Calculated properties

With r2SCAN+rVV10, we obtain for triclinic C4H2Cl2O3 (space group P-1) an energy separation between the two highest valence bands of 0.00 eV. With r²SCAN, we obtain for trigonal Ga2Co3Zr (space group P-3m1) a largest spin magnetic moment in an atom-centered sphere of 1.21 Bohr magnetons. Calculations on hexagonal Al2Au3Pd3 (space group P-62m) with r²SCAN yield an absorptive part ε_2 of the interband dielectric function averaged from 800 to 2500 nm of 31. With r2SCAN+U, we obtain for rhombohedral MnOF (space group R-3m) (remark: elastically unstable) a stiffness coefficient c11 of 171 GPa, a stiffness coefficient c12 of 148 GPa, a stiffness coefficient c13 of 98.7 GPa, a stiffness coefficient c33 of 295 GPa, a stiffness coefficient c44 of 80.8 GPa and a stiffness coefficient c14 of 72.9 GPa. Calculations on trigonal NbTa2Te4Se2 (space group P3m1) with r2SCAN+rVV10 yield an unscreened plasma frequency of 1.68 eV, a √⟨v_F²⟩ of 2.48 ×10⁵ m/s, a resistivity–mean free path product (ρλ) of 48.4 ×10⁻¹⁶ Ω m², a minimum plasma energy ħω_p of 0.15 eV, a max. plasma freq. of 2.05 eV and a figure of merit ρλ along the optimal transport axis of 32.4 ×10⁻¹⁶ Ω m². Calculations on rhombohedral AlAuSrBa (space group R3m) with r2SCAN+rVV10 yield an average QTAIM atomic volume of Ba of 43.7 Å³, an average QTAIM atomic volume of Sr of 40.5 Å³, an average QTAIM atomic volume of Au of 43.0 Å³ and an average QTAIM atomic volume of Al of 22.5 Å³. Calculations on orthorhombic ThLiKTe3 (space group Cmcm) with r2SCAN+rVV10 yield an energy above the hull (EAH) of 0.0 meV atom⁻¹, a crystal binding energy relative to isolated atoms of 4.13 eV per atom, a volumetric mass density of 5.38 g/cm³ and a ΔE_f with SOC of -1.390 eV per atom. Calculations on orthorhombic ordered W0.75Mo0.25 (space group Cmmm) with r²SCAN yield a zz component of the Mo electric-field-gradient tensor in its principal axis system of -1.18 ×10²¹ V/m², an asymmetry parameter of the electric field gradient at Mo of 0.99, an abs(C_Q) for Mo of 0.628 MHz and a highest Mo NQR frequency of 0.166 MHz. With r²SCAN, we obtain for tetragonal Al8Fe4Dy (space group I4/mmm) an ε″ (interband, 3 eV) of 16 and an ε″ (interband, 5 eV) of 12. With r2SCAN+rVV10, we obtain for Gd6RhCl10 (space group P-1) a ΔE to next VB (same spin) of 0.25 eV. With r2SCAN+rVV10, we obtain for monoclinic PuAgCsBr5 (space group C2/c) a formation energy per atom of -1.6 eV per atom. With r2SCAN+U, we obtain for orthorhombic VScO3 (space group Pnma) a computed dE_g^dir/d ln V of 1.73 eV, a volume dependence of the magnetic moment, ∂ln m/∂ln V of 0.23 and a bulk modulus of 195 GPa. Calculations on tetragonal PaYN2Te (space group I4mm) with r2SCAN shifted to the HSE06 gap yield an ordinary index n_o at 589 nm (E ⊥ c) of 3.65 and an index of refraction along c at a wavelength of 589 nm of 3.21. Calculations on tetragonal PaBaRbS4 (space group I4mm) with r2SCAN+rVV10 yield an energy above the hull (EAH) of 22 meV atom⁻¹, a crystal binding energy relative to isolated atoms of 5.16 eV per atom, a volumetric mass density of 4.42 g/cm³ and a ΔE_f with SOC of -1.991 eV per atom. Calculations on tetragonal SnHgRb2Te4 (space group I-42m) with r2SCAN+rVV10 shifted to the HSE06 gap yield a RI (long-wavelength limit) of 2.76, an ε_∞ of 7.63, a real part of the complex refractive index at 589 nm of 3.55, a birefringence in the long-wavelength limit of 0.374, a birefringence Δn at 589 nm of 0.562 and an optical absorption edge at 1 μm⁻¹ (direct transitions only) of 1.78 eV. Calculations on La2Zn4InGa3 (space group P-4m2) with r²SCAN yield an average QTAIM atomic volume of La of 23.3 Å³, an average QTAIM atomic volume of Zn of 17.8 Å³, an average QTAIM atomic volume of In of 23.2 Å³ and an average QTAIM atomic volume of Ga of 20.6 Å³. Calculations on orthorhombic trimanganese diphosphide (Mn3P2) (space group Pnma) with r²SCAN yield a formation energy per atom of -0.6 eV per atom. Calculations on triclinic C10H18N8NiO2 (space group P-1) with r2SCAN+rVV10 yield an abs(C_Q) for O of 13.1 MHz and a highest O NQR frequency of 3.66 MHz. With r²SCAN, we obtain for tetragonal PdRh3Sc4 (space group P4/mmm) a g(E_F) of 0.40 per eV per atom. Calculations on Ba4Zn3Si (space group Pmm2) with r²SCAN (remark: metallic, and in good metals electrons carry most of the heat) yield a B/G ratio of 2.39, a P-wave velocity V_P of 2.82 km/s, a transverse sound velocity of 1.46 km/s, a v_m of 1.64 km/s, a Debye temperature of 151 K and a glass limit of κ_lat of 0.31 W/m·K. Calculations on tetragonal Ni12Ti3Sb (space group P4/mmm) with r²SCAN yield an average QTAIM atomic volume of Ti of 8.9 Å³, an average QTAIM atomic volume of Ni of 12.0 Å³ and an average QTAIM atomic volume of Sb of 16.1 Å³. With r2SCAN+rVV10, we obtain for HgTe (space group Pnma) a computed band gap of 0.4 eV. As measured, HgTe (F-43m) has a band gap of 0.0 eV (300 K). Calculations on triclinic C14H15NO6 (space group P-1) with r2SCAN+rVV10 yield a formation energy per atom of -0.3 eV per atom. With r²SCAN, we obtain for orthorhombic Zn6YCa5 (space group Cmmm) a stiffness coefficient c11 of 84.8 GPa, a stiffness coefficient c12 of 10.3 GPa, a stiffness coefficient c13 of 27.8 GPa, a stiffness coefficient c22 of 82.0 GPa, a stiffness coefficient c23 of 27.4 GPa and a stiffness coefficient c33 of 67.8 GPa.